Calculated properties

beta-Si3N4 [P63/m], Se on N's site, on the N site with 3 Si neighbours at a mean 1.73 Å, net spin 1 μB at charge 0 and 0 μB at charge -1 | HSE (remark: one charge is never the lowest (negative U)) | ΔQ (0/-1): 2.24 amu^½ Å | ΔR_max between charge states 0 and -1: 0.38 angstrom
adsorbate-free Ru(0001), F atom (bonded to W; F-W 1.86 Å) of intact adsorbed WF6, 0.99 nm⁻² coverage | PBEsol ΔSCF on r2SCAN+rVV10 geometries (remark: its lab check passed, but had no case like this) | Fermi-referenced F 1s XPS binding energy calibrated to a single measured peak: 683.94 eV
the gas-phase reaction HfCp2Cl2 + SiH3OH → Hf(OSiH3)Cp2Cl + HCl, second reactant: a molecular model of a lone silanol, in its smallest model; surface modeled: silica | ωB97M-V//ωB97X-D3(BJ) (remark: not checked against measurements) | enthalpy of reaction at 298 K: 11.2 kJ mol⁻¹ | reaction free energy ΔG at 100 °C and 1 bar: 18.8 kJ mol⁻¹ | reaction free energy ΔG at 200 °C and 1 bar: 21.6 kJ mol⁻¹ | reaction free energy ΔG at 300 °C and 1 bar: 24.5 kJ mol⁻¹ | reaction free energy ΔG at 400 °C and 1 bar: 27.4 kJ mol⁻¹
zinc blende GaN with Ca on 4.17% of the cation sites and Si on 4.17% of the cation sites, stress-free, one quasi-random Ga44Ca2Si2N48 cell | HSE06 on r2SCAN+rVV10 geometries (remark: not checked against measurements) | highest occupied level relative to that of the wurtzite phase, aligned at the anions: 0.44 eV | conduction band minimum relative to that of the wurtzite phase, anion-aligned: -0.18 eV
amorphous InGaZnO_x (In/Ga/Zn molar ratio 3/1/2), O atom (bonded to 2 In and 2 Zn; 2.59 Å from the defect) at interstitial H (charge -1; as a hydroxyl; nearest metals Zn at 2.3 Å, Zn at 2.5 Å, In at 2.8 Å, In at 2.8 Å and Zn at 2.9 Å) | LAK on r2SCAN geometries (remark: such values missed their lab check; a learned potential made the glass; it may ionize in a larger cell; metals trap two of the electrons, and in HSE06 such forms are almost never as stable as charge +1) | NQCC C_Q for ¹⁷O: 3.57 MHz
a-In-Ga-O (cation ratio In:Ga = 1:1), O atom (bonded to 2 In and 1 Ga; 3.11 Å from the defect) at an O vacancy holding one H (charge +1; as H on metal; the missing O was bonded to 4 In; nearest metals In at 2.2 Å, In at 2.3 Å, In at 2.4 Å, In at 2.5 Å and In at 3.7 Å) | r²SCAN (remark: such values missed their lab check; a learned potential made the glass) | NQCC C_Q for ¹⁷O: 6.04 MHz | asymmetry parameter η of the electric field gradient tensor: 0.35
B2 RuGa [Pm-3m, cubic] | HSE (remark: not checked against measurements; this method has a lower state, which isn't used) | G/A (ballistic) across (001): 1.15 ×10¹⁵ S/m² | G/A (ballistic) across (110): 1.22 ×10¹⁵ S/m² | G/A (ballistic) across (111): 1.25 ×10¹⁵ S/m² | mean ballistic G/A, averaged over all planes: 1.21 ×10¹⁵ S/m²
C diffusion into the stepped Ir(211) surface, θ_C = 1.4 atoms/nm², lowest surface minimum → lowest subsurface minimum ≤ 2.15 Å deep | r2SCAN+rVV10 + harmonic transition-state theory on rescaled rev-vdW-DF2 geometries and vibrations | log₁₀(k/s⁻¹) at 200 °C: -0.6 | log₁₀(k/s⁻¹) at 300 °C: 1.8 | log₁₀(k/s⁻¹) at 400 °C: 3.4